DFT results

* barium bromide BaBr₃ in No. 2: LDA theoretical bandgap 2.08 eV
* RbBrF₂ in No. 166, (0001) biaxial strain, ε = -0.75%: HSE06 theoretical bandgap 4.59 eV
* NaGeAs in No. 156: HSE06 theoretical bandgap 0.77 eV
* TiTa₂Si₃C₆ in No. 156: HISS theoretical bandgap 0.00 eV
* Y₂CF₂ in No. 164: PBE0 theoretical bandgap 2.65 eV
* CsNa2Bi in Fm-3m: PBE0-1/3 theoretical bandgap 1.51 eV
* BeZnGe₂Bi₄ in No. 82: r2SCAN theoretical bandgap 0.00 eV
* KAuO2 in Cmcm, +1.5% biaxial strain in the (001) plane: DSH theoretical bandgap 5.27 eV
* Ti₂SiGeO₈ in No. 119: HISS theoretical bandgap 5.27 eV
* Y6MoO12 in R-3, -3% uniaxial strain along [11-20]: HSE06 theoretical bandgap 3.62 eV
* intermetallic WMo₂Cr in No. 216, (001) biaxial strain, ε = -0.75%: HSE06 theoretical bandgap 0.00 eV
* Sn3Si6C in Cm: r2SCAN (remark: doubtful: the gap is so narrow that the bands may be crossed or inverted) theoretical bandgap 0.13 eV
* intermetallic TaIrCoAl in No. 160, -3% biaxial strain in (110), no Poisson relaxation: HSE06 theoretical bandgap 0.92 eV
* hafnium tantalum niobium carbide HfTaNbC₃ in No. 156, (112̄0) biaxial strain, ε = +1.2%: TPSS theoretical bandgap 0.00 eV
* Li3MoSe3F3 in R3: r2SCAN (remark: doubtful: the gap is so narrow that the bands may be crossed or inverted) theoretical bandgap 0.13 eV
* Cd₂Li₂BrCl₅ in No. 1: r2SCAN+rVV10 theoretical bandgap 3.58 eV